LDA predicts that YAl₂ (P6/mmm, hexagonal) (-2% biaxial strain in the (0001) plane) has a V/N of 20 Å3/atom.
Experimentally, CuGaS2 (I-42d) has a density of 4.35 g/cm³ (gallite, calculated from X-ray cell). r²SCAN predicts that chalcopyrite CuGaS₂ (remark: doubtful: two programs disagree under PBEsol) has a mass per unit volume of 4.407 g/cm3 and a mean Ga–neighbor distance (4 nearest neighbors) of 2.294 Å.
PBEsol predicts that MgLaCuP₂ (P3m1, trigonal) (-0.8% biaxial strain in the (11-20) plane) (remark: doubtful) has a relative permittivity εr (electronic contribution, averaged over directions) of 14.53 and a long-wavelength refractive index n∞ averaged over polarisation directions of 3.812.
rev-vdW-DF2 predicts that HfMo₅ (P4/mmm, tetragonal) has a V/N of 16 Å3/atom.